Simulation summary

unsupported (0001) film of hexagonal (P-3m1) La$_2$O$_3$, 6 cation layers thick, indexed on a 3.9 × 3.9 × 6.1 Å cell, 2×2 cell, bare, doped with 1 Si for La and 1 N for O per 53 Å² cell, dopants in the middle layers by r2SCAN+rVV10 (remark: not checked against measurements) => minimum Si–N distance 1.75 angstrom, mean change in the vectors of bonds distant from the dopant sites 0.15 angstrom